Simulation summary

According to PBEsol on HSE06 geometries, an iridium-on-aluminum substitution in corundum (aluminum oxide) (charge +2, spin 1, about C1 symmetry, nucleus: Ir with 6 O at 1.87 to 1.98 Å, part of the defect and with the most spin) (remark: transition-metal guests' couplings missed their lab check; the orbital term is left out, and may be large; the isotropic part lacks core polarization) has an anisotropic ¹⁹³Ir hyperfine constant b (A∥ = a + 2b) of 9.86 MHz.